formula	symmetry	theory	mass-specific isochoric heat capacity at 298 K [J/(g K)]
Cs6CaS4	P63mc	r2SCAN+rVV10	0.276
LaGaOSe2	Pca21	r2SCAN meta-GGA	0.299
LaAlTe2	Pm	r2SCAN+rVV10	0.227
Cs2Zn3O4	Ibam	r2SCAN meta-GGA	0.370
Sr2ZnAsP	Cmc21	r2SCAN+rVV10	0.342
LaY3O6	Ia-3	r2SCAN meta-GGA	0.410
GdNbO4	P2/c	r2SCAN meta-GGA	0.365
Nb2FePtSn2	I-42d	r2SCAN meta-GGA	0.208